Simulation summary

beta-BFO (001) (No. 62), 8.1 Å thick layer / LDA (remark: not the ground state) / density of states within about 0.2 eV of the Fermi energy 0.473 states/eV per atom / spin polarization P close to the Fermi level -66.11 % / largest single-site spin moment (m_max) 3.538 Bohr magnetons
AsBaIn (100) (No. 62), 7.8 Å thick layer / PBEsol (remark: doubtful) / density of states within about 0.2 eV of the Fermi energy 0.421 states/eV per atom
LaNi3Zn2 (110) (No. 63), 18.4 Å thick layer / vdW-DF3-opt2 / work function 3.73 eV
L12-ordered CrPt3, substitutional zirconium on the chromium site, 1 of 8 replaced / PBEsol / substitutional energy -2.90 eV
Ag3MgZn3 (0001) (No. 176), 9.0 Å thick layer / HSE06 / density of states within about 0.2 eV of the Fermi energy 0.364 states/eV per atom
AlAs3In2 (No. 164), neutral arsenic monovacancy (next to 6 In), supercell of 24 atoms / mBEEF (remark: doubtful) / density of states within about 0.4 eV of the Fermi energy 0.337 states/eV per atom
AgCs2NbS4 (010) (No. 70), 17.6 Å thick layer / PBEsol / surface energy per unit area 0.21 J/m²
Ba2Mg6Sn3 (10-10) (No. 189), 15.1 Å thick layer / r2SCAN / calculated energy gap 0.00 eV
Y2Cu2O2SeS (Imma) / GW (G0W0 from HSE06) / calculated energy gap 2.49 eV
Al4CoNi2Pt (No. 99) / PET-OMat-S (machine-learned potential) / stiffness matrix element C44 106.2 GPa / νH 0.335 / longitudinal acoustic velocity (polycrystalline average) 5.622 km s⁻¹ / isotropic aggregate VS 2.801 km s⁻¹ / elastic Debye temperature θD 402.2 K
NiPt2W (No. 139) / r2SCAN / formation enthalpy -0.24 eV atom⁻¹
Br3CdClNa2 (No. 38) / PET-OMAD-S (machine-learned potential) / formation enthalpy -1.41 eV atom⁻¹